compound & symmetry & system & method & result \\
\hline
ordered W$_{0.75}$Mo$_{0.25}$S$_{2}$ & #44 & -3% strain applied along the [100] axis & DFT-LDA & average volume per atom 16.6 A^3/atom \\
CdCoBr$_{4}$ & - & two-dimensional structure, biaxial strain ε$_{∥}$ = -1% & GGA-PBE & mean nearest-neighbour distance 2.645 angstrom; thickness between the outermost atoms 3.076 angstrom; distance from cadmium to the closest atom in its first coordination shell 2.782 angstrom; longest Cd–X distance (X = first-shell neighbor) 2.787 angstrom \\
CsCl-type LiHg & Pm-3m & +0.75% uniaxial strain along [110] & GGA-PBEsol & ρ$_{calc}$ 9.799 g/cm^3; mean nearest-neighbour distance 2.834 angstrom; distance from lithium to the closest atom in its first coordination shell 2.834 angstrom; longest Li–X distance (X = first-shell neighbor) 2.841 angstrom; mean transverse strain ε$_{trans}$ -0.236 % \\
Cr2W3N5 & P-6m2 & - & GGA-PBE & ρ$_{calc}$ 12.56 g/cm^3; mean nearest-neighbour distance 2.127 angstrom; lattice parameter a 2.823 angstrom; c-axis lattice parameter 13.90 angstrom; ⟨d⟩ from the Cr site to its 6 NNs 2.091 angstrom \\
La2LuCr3O9 & P63cm & - & PBE+U & computed band gap on the k-point mesh, which may exceed the true gap (0 if below 0.1 eV) 1.26 eV \\
Sn2GeSiO8 & P2/m & +1.5% biaxial strain in the (001) plane & r2SCAN+D3(BJ) & electron band mass 0.23 mₑ \\
CuZn$_{4}$O$_{5}$ & #160 & - & BLYP & computed energy band gap 0.00 eV \\
perovskite praseodymium orthochromite & - & - & PBE+U & E$_{f}$ -3.13 eV atom⁻¹ \\